Simulation summary

We ran DFT-r2SCAN on Be-substituted SiGe (F-43m, 3.12% Be occupancy on the Ge site, 7.3×10²⁰ cm⁻³) (ordered alloy, neutral dopants in a periodic supercell, undoped r2SCAN lattice parameters, without SOC) (remark: not checked against measurements) and found that its penetration of the Fermi level into the valence band is 0.428 eV and its energy difference between the conduction band edge and the Fermi level (E$_c$ − E$_F$) is 1.119 eV. We ran LAK on r2SCAN geometries on Cd-substituted InSb (F-43m, 3.12% Cd occupancy on the In site, 4.5×10²⁰ cm⁻³) (periodic impurity array (q = 0), undoped r2SCAN+rVV10 latt. params., w/o SOC) (remark: not checked against measurements) and found that its penetration of the Fermi level into the valence band of the impurity-free host with as many holes in a uniform negative background is 0.198 eV. We ran TASK on r2SCAN geometries on Cd-substituted GaSb (F-43m, 3.12% Cd occupancy on the Ga site, 5.5×10²⁰ cm⁻³) (periodic impurity array (q = 0), undoped r2SCAN+rVV10 latt. params., w/o SOC) (remark: not checked against measurements) and found that its rigid-band E$_V$ − E$_F$ of the undoped host at the same hole density is 0.272 eV and its Fermi-level DOS of the undoped crystal in the rigid-band approximation (RBA) at the same hole density p is 3.2e+21 per eV per cm³. We ran LAK on r2SCAN geometries on InAs (F-43m) with Ca on 6.25% of the In sites (1.1×10²¹ cm⁻³) (periodic array of neutral dopants, at the undoped r2SCAN+rVV10 lattice, no spin-orbit coupling) (remark: not checked against measurements) and found that its penetration of the Fermi level into the valence band of the impurity-free host with as many holes in a uniform negative background is 0.271 eV. We ran TASK on r2SCAN geometries on the P-4m2 phase of Si$_3$Ge with beryllium substituted for 2.08% of its silicon atoms (7.5×10²⁰ dopants per cm³) (ordered alloy, periodic neutral dopants, 2Si+2Ge neighbor site, undoped r2SCAN lattice parameters, site sym. mm2, w/o SOC) (remark: not checked against measurements; another form is close in energy, and other methods may prefer it) and found that its rigid-band E$_V$ − E$_F$ of the undoped host at the same hole density is 0.479 eV and its Fermi-level DOS of the undoped crystal in the rigid-band approximation (RBA) at the same hole density p is 5.3e+21 per eV per cm³. We ran DFT-r2SCAN on ZnTe (F-43m) with Na on 6.25% of the Zn sites (1.1×10²¹ cm⁻³) (periodic array of neutral dopants, at the undoped r2SCAN+rVV10 lattice, no spin-orbit coupling) (remark: not checked against measurements) and found that its penetration of the Fermi level into the valence band is 0.213 eV and its energy difference between the conduction band edge and the Fermi level (E$_c$ − E$_F$) is 2.117 eV. When crystalline ZnTe (F-43m) containing 6.25 Li_Zn impurities per hundred Zn sites (1.1×10²¹ cm⁻³) (periodic impurity array (q = 0), undoped r2SCAN+rVV10 latt. params., w/o SOC) is calculated with DFT-r2SCAN (remark: not checked against measurements), the penetration of the Fermi level into the valence band is 0.234 eV and the energy difference between the conduction band edge and the Fermi level (E$_c$ − E$_F$) is 2.189 eV. We ran DFT-r2SCAN on the P-4m2 phase of Si$_3$Ge with boron substituted for 0.521% of its silicon atoms (1.9×10²⁰ dopants per cm³) (ordered alloy, neutral dopants repeated periodically, site with 4 Si neighbors, r2SCAN lattice constants of the undoped host, site symmetry -42m, SOC neglected) (remark: not checked against measurements; another form is close in energy, and other methods may prefer it) and found that its penetration of the Fermi level into the valence band is 0.123 eV and its energy difference between the conduction band edge and the Fermi level (E$_c$ − E$_F$) is 0.658 eV. When GaAlAs$_2$ in the P-4m2 structure with 12.5% Be occupancy of the Ga sublattice (1.4×10²¹ cm⁻³) (ordered alloy, neutral dopants in a periodic supercell, undoped r2SCAN lattice parameters, without SOC) is calculated with HSE06 on r2SCAN geometries (remark: not checked against measurements), the penetration of the Fermi level into the valence band of the impurity-free host with as many holes in a uniform negative background is 0.297 eV. When P-substituted CdTe (F-43m, 3.12% P occupancy on the Te site, 4.5×10²⁰ cm⁻³) (periodic impurity array (q = 0), undoped r2SCAN+rVV10 latt. params., w/o SOC) is calculated with LAK on r2SCAN geometries (remark: not checked against measurements), the rigid-band E$_V$ − E$_F$ of the undoped host at the same hole density is 0.126 eV and the Fermi-level DOS of the undoped crystal in the rigid-band approximation (RBA) at the same hole density p is 5.5e+21 per eV per cm³. When Zn-substituted AlAs (F-43m, 1.56% Zn occupancy on the Al site, 3.4×10²⁰ cm⁻³) (non-SOC calculation, ordered array of neutral impurities, host at its undoped r2SCAN lattice constants) is calculated with TASK on r2SCAN geometries (remark: not checked against measurements), the rigid-band E$_V$ − E$_F$ of the undoped host at the same hole density is 0.091 eV and the Fermi-level DOS of the undoped crystal in the rigid-band approximation (RBA) at the same hole density p is 5.6e+21 per eV per cm³. We ran LAK on r2SCAN+rVV10 geometries on Sb-doped 2H-WSe$_2$ (P63/mmc) with 1% of Se sites substituted (3.2×10²⁰ cm⁻³) (non-SOC calculation, bulk layered phase, ordered array of charge-neutral dopants, undoped lattice constants from r2SCAN+rVV10) (remark: not checked against measurements) and found that its rigid-band E$_V$ − E$_F$ of the undoped host at the same hole density is 0.207 eV and its Fermi-level DOS of the undoped crystal in the rigid-band approximation (RBA) at the same hole density p is 2.4e+21 per eV per cm³. When Sb-substituted CdTe (F-43m, 6.25% Sb occupancy on the Te site, 9.0×10²⁰ cm⁻³) (periodic impurity array (q = 0), undoped r2SCAN+rVV10 latt. params., w/o SOC) is calculated with TASK on r2SCAN geometries (remark: not checked against measurements), the rigid-band E$_V$ − E$_F$ of the undoped host at the same hole density is 0.199 eV and the Fermi-level DOS of the undoped crystal in the rigid-band approximation (RBA) at the same hole density p is 7.1e+21 per eV per cm³. When crystalline AlSb (F-43m) containing 6.25 Cd_Al impurities per hundred Al sites (1.1×10²¹ cm⁻³) (periodic impurity array (q = 0), undoped r2SCAN+rVV10 latt. params., w/o SOC) is calculated with DFT-r2SCAN (remark: not checked against measurements), the penetration of the Fermi level into the valence band is 0.238 eV and the energy difference between the conduction band edge and the Fermi level (E$_c$ − E$_F$) is 1.638 eV. We ran HSE06 on r2SCAN geometries on the P-4m2 phase of GaAlAs$_2$ with beryllium substituted for 6.25% of its gallium atoms (6.8×10²⁰ dopants per cm³) (ordered alloy, neutral dopants in a periodic supercell, undoped r2SCAN lattice parameters, without SOC) (remark: not checked against measurements) and found that its penetration of the Fermi level into the valence band is 0.193 eV and its energy difference between the conduction band edge and the Fermi level (E$_c$ − E$_F$) is 2.014 eV. When GaAlAs$_2$ in the P-4m2 structure with 12.5% Mg occupancy of the Al sublattice (1.4×10²¹ cm⁻³) (ordered alloy, neutral dopants in a periodic supercell, undoped r2SCAN lattice parameters, without SOC) is calculated with LAK on r2SCAN geometries (remark: not checked against measurements), the penetration of the Fermi level into the valence band of the impurity-free host with as many holes in a uniform negative background is 0.284 eV. When Ge-substituted GaSb (F-43m, 3.12% Ge occupancy on the Sb site, 5.5×10²⁰ cm⁻³) (periodic impurity array (q = 0), undoped r2SCAN+rVV10 latt. params., w/o SOC) is calculated with TASK on r2SCAN geometries (remark: not checked against measurements), the penetration of the Fermi level into the valence band of the impurity-free host with as many holes in a uniform negative background is 0.272 eV. We ran DFT-r2SCAN on Be-doped 3C-SiC (F-43m) with 6.25% of the Si sites substituted (3.0×10²¹ cm⁻³) (ordered doping, neutral -43m-symmetry centers, lattice parameters constrained to undoped r2SCAN values, excluding spin-orbit coupling) (remark: not checked against measurements; another form is close in energy, and other methods may prefer it; the band is ill-defined at some k-points; the Fermi level is uncertain) and found that its penetration of the Fermi level into the valence band is 0.425 eV and its energy difference between the conduction band edge and the Fermi level (E$_c$ − E$_F$) is 2.121 eV. When the P-4m2 phase of InAlP$_2$ with beryllium substituted for 6.25% of its indium atoms (6.8×10²⁰ dopants per cm³) (ordered alloy, neutral dopants in a periodic supercell, undoped r2SCAN lattice parameters, without SOC) is calculated with DFT-r2SCAN (remark: not checked against measurements), the penetration of the Fermi level into the valence band of the impurity-free host with as many holes in a uniform negative background is 0.211 eV. When crystalline AlSb (F-43m) containing 6.25 Si_Sb impurities per hundred Sb sites (1.1×10²¹ cm⁻³) (periodic impurity array (q = 0), undoped r2SCAN+rVV10 latt. params., w/o SOC) is calculated with LAK on r2SCAN geometries (remark: not checked against measurements), the rigid-band E$_V$ − E$_F$ of the undoped host at the same hole density is 0.281 eV and the Fermi-level DOS of the undoped crystal in the rigid-band approximation (RBA) at the same hole density p is 6.1e+21 per eV per cm³. When Mn-substituted InAs (F-43m, 3.12% Mn occupancy on the In site, 5.6×10²⁰ cm⁻³) (periodic impurity array (q = 0), undoped r2SCAN+rVV10 latt. params., w/o SOC) is calculated with DFT-r2SCAN (remark: not checked against measurements), the rigid-band E$_V$ − E$_F$ of the undoped host at the same hole density is 0.182 eV and the Fermi-level DOS of the undoped crystal in the rigid-band approximation (RBA) at the same hole density p is 4.7e+21 per eV per cm³. We ran LAK on r2SCAN geometries on Cd-substituted AlAs (F-43m, 3.12% Cd occupancy on the Al site, 6.8×10²⁰ cm⁻³) (non-SOC calculation, ordered array of neutral impurities, host at its undoped r2SCAN lattice constants) (remark: not checked against measurements) and found that its rigid-band E$_V$ − E$_F$ of the undoped host at the same hole density is 0.146 eV and its Fermi-level DOS of the undoped crystal in the rigid-band approximation (RBA) at the same hole density p is 6.9e+21 per eV per cm³. We ran DFT-r2SCAN on Ge-substituted GaP (F-43m, 3.12% Ge occupancy on the P site, 7.7×10²⁰ cm⁻³) (non-SOC calculation, ordered array of neutral impurities, host at its undoped r2SCAN lattice constants) (remark: not checked against measurements) and found that its penetration of the Fermi level into the valence band is 0.190 eV and its energy difference between the conduction band edge and the Fermi level (E$_c$ − E$_F$) is 1.892 eV. When Be-substituted BAs (F-43m, 1.56% Be occupancy on the B site, 5.7×10²⁰ cm⁻³) (non-SOC calculation, ordered array of neutral impurities, host at its undoped r2SCAN lattice constants) is calculated with DFT-r2SCAN (remark: not checked against measurements), the penetration of the Fermi level into the valence band of the impurity-free host with as many holes in a uniform negative background is 0.252 eV.